First-principles data

compound & functional & interface energy E$_{int}$ [J/m²] \\
\hline
film of V$_{3}$B$_{2}$ on Si (100) & r²SCAN & 1.17 \\